transition-state theory on rev-vdW-DF2//r²SCAN+rVV10 predicts that the reaction O-V(NEtMe)3* → O-VH(NEtMe)2* + MeN=CHMe (β-hydride elimination; following O-H* + V(NEtMe)4 → O-V(NEtMe)3* + HNEtMe; the grafted V is bonded to one O of the surface) on α-cristobalite SiO2(101) with 4.9 single silanols per nm² (1.63 nm² cell) (remark: not checked against measurements; the products lie above the transition state) has a common logarithm of the reaction rate constant over the barrier (s⁻¹) at T = 100 °C of -9.0, a common logarithm of the reaction rate constant over the barrier (s⁻¹) at T = 200 °C of -4.5, a common logarithm of the reaction rate constant over the barrier (s⁻¹) at T = 300 °C of -1.5 and a common logarithm of the reaction rate constant over the barrier (s⁻¹) at T = 400 °C of 0.6.